First-principles data

r2SCAN+D4 gives K2STe2Zn2 [#12] a calculated band gap of 1.92 eV.
DFT (LDA) gives AsSbSr3 [#59] a volume of 33.3 Å³ per atom.
PET-OMAD-S (machine-learned potential) predicts that L12 Al3Zr (remark: without LO-TO splitting) has a top optical phonon of 313 cm⁻¹.
PET-OMAD-S (machine-learned potential) gives InAl3AsBi3 [R3m] a bulk modulus of 43 GPa.
BLYP gives Co4PtNi [P6/mmm] (at 9 GPa) a net moment of 1.31 μB per atom.
PET-MAD-S 1.6 (machine-learned potential) predicts that BaN2 [#15] (remark: without LO-TO splitting) has a top optical phonon of 1595 cm⁻¹.
DFT-HSE06 gives Ca2HfTaSb4 [P2/m] (remark: without LO-TO splitting) a top optical phonon of 211 cm⁻¹.
r2SCAN+D3(BJ)-ATM gives ordered Ca0.25Sr0.75S [#123] ((100) biaxial strain, ε = +1.5%) an energy relative to the unstrained cell of 4.126 meV/atom and a mean in-plane stress, positive in tension of 1.649 GPa.
ωB97X predicts that Ag3NaS4Zr [#215] has a calculated smallest direct gap of 7.399 eV.
DFT-r2SCAN gives AgAuO4Sr2 [#12] a density of 7.223 g/cm³, a mean distance to the nearest neighbour of 2.156 Å, a lattice constant a of 7.072 Å, a lattice constant b of 9.836 Å, a lattice constant c of 3.597 Å and a β of the conventional cell of 90.76 °.
DFT (LDA) gives ordered Mg1.5Zn0.5SiO4 [#8] (+3% axial strain along [001] at fixed cross-section) a calculated smallest direct gap of 3.502 eV.
DFT-HSE06 predicts that SbSrTi [#139] ((110) biaxial strain, ε = -0.5%) has a density of states within about 0.2 eV of the Fermi level of 0.616 states/eV per atom, an energy relative to the unstrained cell of 0.463 meV/atom and a mean in-plane stress, positive in tension of -0.559 GPa.